formula, symmetry, case, method, mean transverse strain [%]
Ru4Nb5Hf3, #139, uniaxial [001] strain of -2%, r²SCAN, 0.663
SrSbBiO6, P312, +3% uniaxial strain along [11-20], r²SCAN, -1.091